{"formula": "(101) surface of α-cristobalite SiO2 with Si-CH3 groups at a coverage of 4.9 nm⁻²", "case": "surface Si atom (bonded to 3 O, and to O of the adsorbate; 2.3 Å below the adsorbate-free surface's top heavy atom) beside reacted N2O (turned into CH3N2O (with CH3 from the slab, on Si)), coverage 0.61 per nm²", "xc": "r2SCAN+rVV10", "remark": "other products may be lower", "bond length Si-O [Å]": 1.61, "bond length Si-O (to the adsorbate) [Å]": 1.66}
{"formula": "Si(100)-(2×1) with every dimer capped by one OH and one H, the OH groups aligned on one side of the row", "case": "surface Si atom (bonded to O and 2 Si, and to Cl of the adsorbate; 1.5 Å below the adsorbate-free surface's top heavy atom) beside reacted Cl2 (split into 2 × Cl (on Si)), coverage 0.85 per nm²", "xc": "r2SCAN+rVV10", "remark": "other products may be lower", "bond length Si-O [Å]": 1.65, "shortest bond length Si-Si [Å]": 2.33, "longest bond length Si-Si [Å]": 2.35, "bond length Si-Cl (to the adsorbate) [Å]": 2.08}